Simulation summary

Crystal; Symmetry; Functional; Remark; net magnetization [μB/atom]
Ti5Si; R32; r2SCAN; -; 0.0
TiTcN2; Pmmn, #59; r2SCAN; -; 0.0
NbGe; Fm-3m, #225; r2SCAN; -; 0.0
Rb3Au3Bi2; R-3m; r2SCAN+rVV10; -; 0.0
YPd8; I4/mmm, #139; r2SCAN; -; 0.0
GeSi2As3; C2/m, #12; optB86b-vdW; -; 0.0
Al35WN36; Cm, #8; r2SCAN; -; 0.0
ZrTi2N4; Fd-3m, #227; r2SCAN; -; 0.0
CsLaZnTe3; Cmcm, #63; r2SCAN; -; 0.0
ScGaN2; P3m1, #156; r2SCAN; -; 0.0
Cu5Si2S7; Cc, #9; r2SCAN; -; 0.0
CuGa2AsTe2; Cm, #8; r2SCAN+rVV10; -; 0.0
Mg4VO5; I4/m, #87; r2SCAN+U+rVV10; -; 0.0
Ba2LaO3; Immm; r2SCAN; -; 0.0
LaAs2P3; P21/m, #11; r2SCAN+rVV10; -; 0.0
SrCa3V12O32; C2/m; HSE06; the magnetic order is undecided; 0.1